tungsten carbide (P-6m2, #187), one S atom captured by the C monovacancy; r2SCAN+rVV10 on rescaled r2SCAN geometries (remark: not checked against measurements); log10 of the vacancy-to-host-atom ratio at which half of the sulfur is trapped at 100 °C -104.7; log10 of the vacancy-to-host-atom ratio at which half of the sulfur is trapped at 400 °C -57.8; log10 of the vacancy-to-host-atom ratio at which half of the sulfur is trapped at 800 °C -36.0